Benchmark for Al(OH)3 (P1)

### Density
| source | value | notes |
|---|---|---|
| r²SCAN+rVV10 | 2.52 g/cm³ | calculated |
| r²SCAN+D4 | 2.51 g/cm³ | calculated |
| measured | 2.42 g/cm³ | nordstrandite |